With r2SCAN, we obtain for an arsenic dopant on a sulfur site (As_S) (site 3 of 4) in Cd7PbS8 (Amm2) (3.12% As substitution) a total magnetization of the cell of 1 μ_B and a maximum spin magnetic moment on a single atom of 0.226 μ_B. Calculations on neutral antisite aluminum on the selenium sublattice (Al_Se) in AlSeAt (C2/m) (calculated in a cell of 36 atoms) with r²SCAN+D3(BJ) yield a total magnetization of the cell of 1 μ_B and a maximum spin magnetic moment on a single atom of 0.101 μ_B. Calculations on a manganese dopant on a cadmium site (Mn_Cd) (site 4 of 7) in Cd7SSe2Te4 (Cm) (on 1 of 14 sublattice sites) with r2SCAN yield a total magnetization of the cell of 5 μ_B and a maximum spin magnetic moment on a single atom of 4.446 μ_B. Calculations on a neutral nitrogen vacancy (V_N) in CoNaK2N6O12 (Fm-3) (calculated in a cell of 44 atoms) with PBEsol+U yield a total magnetization of the cell of 1.002 μ_B and a maximum spin magnetic moment on a single atom of 0.433 μ_B. With r²SCAN+rVV10, we obtain for a neutral tantalum vacancy (V_Ta) in TaScO4 (P2/m) (calculated in a cell of 24 atoms) (remark: doubtful: the cell, or its vacuum, may be too small for this result) a total magnetization of the cell of 3 μ_B and a maximum spin magnetic moment on a single atom of 0.636 μ_B. With PBEsol+SOC, we obtain for a zinc dopant on a silicon site (Zn_Si) in SiO2 (P6_322) (on 1 of 12 sublattice sites) a total magnetization of the cell of 2 μ_B, a maximum spin magnetic moment on a single atom of 0.365 μ_B and a magnitude of the largest atomic orbital magnetic moment of 0.009 μ_B. With TM, we obtain for Bi substituting for Sn in Sr2SnO4 (P42/ncm) (1 in 4) (remark: doubtful) a total magnetization of the cell of 0.375 μ_B and a maximum spin magnetic moment on a single atom of 0.074 μ_B. With PBEsol, we obtain for neutral antisite strontium on the cesium sublattice (Sr_Cs) (14-fold site) in Sr2Cs2AsSb (P4mm) (calculated in a cell of 24 atoms) (remark: doubtful) a total magnetization of the cell of 0.099 μ_B and a maximum spin magnetic moment on a single atom of 0.010 μ_B. With r²SCAN+D3(BJ), we obtain for Zn substituting for Bi (next to 3 Bi) in Bi3Te2S (P-3m1) (5.56% Zn) (remark: doubtful: the moment doesn't fit the electron count, so bands are partly filled on this k-mesh) a total magnetization of the cell of 0.556 μ_B and a maximum spin magnetic moment on a single atom of 0.053 μ_B. Calculations on neutral antisite nickel on the titanium sublattice (Ni_Ti) in NiTiBaAs2 (I-4m2) (calculated in a cell of 25 atoms) with MS1 (remark: doubtful: the moment doesn't fit the electron count, so bands are partly filled on this k-mesh) yield a total magnetization of the cell of 2.962 μ_B and a maximum spin magnetic moment on a single atom of 0.619 μ_B. Calculations on a fluorine dopant on an oxygen site (F_O) in BaB2PbO6 (R-3) (on 1 of 24 sublattice sites) with r²SCAN+rVV10 yield a total magnetization of the cell of 1 μ_B and a maximum spin magnetic moment on a single atom of 0.169 μ_B. Calculations on Mn substituting for Ta (site 2 of 2) in SrTa4O11 (P6322) (1 in 8) with TASK yield a total magnetization of the cell of 2.015 μ_B and a maximum spin magnetic moment on a single atom of 2.521 μ_B. Calculations on a neutral Se-on-Au antisite in Au3TaSe4 (P-43m) (32-atom cell) with mTASK yield a total magnetization of the cell of 1 μ_B and a maximum spin magnetic moment on a single atom of 0.361 μ_B. With HISS, we obtain for a chromium dopant on an iron site (Cr_Fe) in a sheet of Ga2Fe2S5 (on 1 of 8 sublattice sites) (remark: not the ground state) a total magnetization of the cell of 16 μ_B and a maximum spin magnetic moment on a single atom of 3.517 μ_B. Calculations on a niobium dopant on a hafnium site (Nb_Hf) in HfAg2Rb2S4 (C222) (on 1 of 4 sublattice sites) with optB88-vdW (remark: doubtful: the moment doesn't fit the electron count, so bands are partly filled on this k-mesh) yield a total magnetization of the cell of 0.784 μ_B and a maximum spin magnetic moment on a single atom of 0.530 μ_B. With r2SCAN, we obtain for a bromine dopant on a ruthenium site (Br_Ru) in RuLaBa2O6 (P-1) (on 1 of 4 sublattice sites) (remark: not the ground state) a total magnetization of the cell of 9 μ_B and a maximum spin magnetic moment on a single atom of 1.819 μ_B. Calculations on a tungsten dopant on a cadmium site (W_Cd) in stannite-type CdCu2SiTe4 (on 1 of 4 sublattice sites) with PBEsol (remark: doubtful: the moment doesn't fit the electron count, so bands are partly filled on this k-mesh) yield a total magnetization of the cell of 1.852 μ_B and a maximum spin magnetic moment on a single atom of 0.876 μ_B. With r²SCAN+rVV10, we obtain for a germanium dopant on an oxygen site (Ge_O) (site 1 of 3) in orthorhombic MoO3 (8.33% Ge substitution) (remark: doubtful) a total magnetization of the cell of 0.258 μ_B and a maximum spin magnetic moment on a single atom of 0.099 μ_B. With r2SCAN, we obtain for a hafnium dopant on a gallium site (Hf_Ga) in Ga2S2Te (I4_1md) (on 1 of 16 sublattice sites) a total magnetization of the cell of 1 μ_B and a maximum spin magnetic moment on a single atom of 0.354 μ_B. With HSE06, we obtain for a hydrogen dopant on an oxygen site (H_O) (next to 1 Ti) in Ruddlesden-Popper TiSr2O4 (on 1 of 20 sublattice sites) (remark: doubtful) a total magnetization of the cell of 0.500 μ_B and a maximum spin magnetic moment on a single atom of 0.103 μ_B. With r2SCAN, we obtain for a germanium dopant on an aluminum site (Ge_Al) in L10 AlMn (on 1 of 16 sublattice sites) (remark: doubtful) a total magnetization of the cell of 43.31 μ_B. With LDA, we obtain for a neutral Na vacancy in CsNaC2 (Pbcm) (32-atom cell) a total magnetization of the cell of 0.999 μ_B and a maximum spin magnetic moment on a single atom of 0.082 μ_B. Calculations on the neutral hydrogen interstitial (H_i) in Cr2HgO4 (I4_1/amd) (calculated in a cell of 28 atoms) with BEEF-vdW (remark: doubtful) yield a total magnetization of the cell of 0.317 μ_B and a maximum spin magnetic moment on a single atom of 2.820 μ_B. Calculations on Te substituting for As (next to 3 Al and 1 In) in In2Al2AsSb3 (Cm) (1 in 6) with PBEsol (remark: doubtful) yield a total magnetization of the cell of 0.331 μ_B and a maximum spin magnetic moment on a single atom of 0.027 μ_B. With PBEsol, we obtain for a germanium dopant on an aluminum site (Ge_Al) (site 3 of 4) in Al4CdAs4S (R3m) (on 1 of 16 sublattice sites) (remark: doubtful: the moment doesn't fit the electron count, so bands are partly filled on this k-mesh) a total magnetization of the cell of 0.696 μ_B and a maximum spin magnetic moment on a single atom of 0.101 μ_B. With r²SCAN+D4, we obtain for neutral antisite barium on the lanthanum sublattice (Ba_La) in LaBaNO (R3m) (calculated in a cell of 28 atoms) a total magnetization of the cell of 1 μ_B and a maximum spin magnetic moment on a single atom of 0.172 μ_B. With r2SCAN, we obtain for a gallium dopant on a nickel site (Ga_Ni) (site 2 of 3) in Ni5Ba6O15 (R32) (on 1 of 5 sublattice sites) a total magnetization of the cell of 1 μ_B and a maximum spin magnetic moment on a single atom of 0.471 μ_B. Calculations on Ti substituting for Al (site 2 of 3) in In2Ga3Al3P8 (Pm) (1 in 6) with r²SCAN+rVV10 yield a total magnetization of the cell of 1 μ_B and a maximum spin magnetic moment on a single atom of 0.771 μ_B. With BLYP, we obtain for a tantalum dopant on an yttrium site (Ta_Y) (site 2 of 3) in monoclinic Y2O3 (on 1 of 18 sublattice sites) a total magnetization of the cell of 2 μ_B and a maximum spin magnetic moment on a single atom of 0.971 μ_B. Calculations on a selenium dopant on a bromine site (Se_Br) in TiHfBr6 (P-31m) (16.7% Se substitution) with HSE06+D3(BJ) yield a total magnetization of the cell of 1 μ_B and a maximum spin magnetic moment on a single atom of 0.783 μ_B. Calculations on an iridium dopant on a magnesium site (Ir_Mg) in chalcopyrite MgSiP2 (I-42d) (on 1 of 10 sublattice sites) with WC (remark: doubtful: the moment doesn't fit the electron count, so bands are partly filled on this k-mesh) yield a total magnetization of the cell of 0.604 μ_B and a maximum spin magnetic moment on a single atom of 0.190 μ_B. Calculations on a neutral Zn interstitial in Zn4SeTe3 (P3m1) (32-atom cell) with HSE06 yield a total magnetization of the cell of 0.000 μ_B and a maximum spin magnetic moment on a single atom of 0.000 μ_B.